Σ9(221)[1-10] STGB in CsCl-type RuAl with Mn substituted for Ru, areal solute density 1.25 atoms/nm² by GGA-PBEsol (remark: not checked against measurements) => segregation energy from the same sort of site in bulk RuAl (negative if bound) (most stable site) -0.30 eV